DFT results

With DFT (r2SCAN), we obtain for an added Mg atom (bonded to 5 O at 1.92 to 2.38 Å; 3.2 Å into the monoclinic HfO2(010) from the electrode's outer plane) at Mg on Hf's site (3.2 Å into the monoclinic HfO2(010) from the electrode's outer plane) in a stack of metal-insulator-metal stack of monoclinic (010) HfO2 with (001) TiN electrodes (remark: one small model of the interface; the stack has a lower, rebuilt form) a topological (Bader) charge of Mg in the ground state of 1.77 e and a number of extra electrons on the core-ionised atom in bands within approximately 1 eV of the Fermi level of 0.01.